Computed values

In$_{4}$AlP$_{3}$As$_{2}$ (I$\bar{4}$m2) | DFT (PBEsol) (remark: doubtful: it relaxed to a cell whose proportions differ from the given one's by over 8%) | hole effective mass (harmonic mean over directions) 0.111 m_e
Na$_{2}$AlScTeSe$_{3}$ (C2/m) | vdW-DF2 | hole effective mass (harmonic mean over directions) 0.336 m_e
Ba$_{2}$InGaO$_{5}$ (Cm) | HSE06 hybrid DFT | hole effective mass (harmonic mean over directions) 2.865 m_e | alloy formation enthalpy from the C2/m parent compounds Ba$_{2}$In$_{2}$O$_{5}$ and Ba$_{2}$Ga$_{2}$O$_{5}$ 16.68 meV/atom
Ba$_{2}$Ag$_{2}$Cu$_{2}$SeS$_{3}$ (Cm) | BEEF-vdW | hole effective mass (harmonic mean over directions) 0.680 m_e